DFT results

According to r2SCAN meta-GGA, Ir2RhCo3 (space group P3m1) has a transverse wave speed c_T in a polycrystalline solid of 3.149 km s⁻¹ and a Θ_D (elastic) of 446.2 K.
According to PET-OMAD-S (machine-learned potential), Zn substituting for Hg in zinc-blende HgSe (space group F-43m) (1 in 16) has an energy of substitution of -0.86 eV.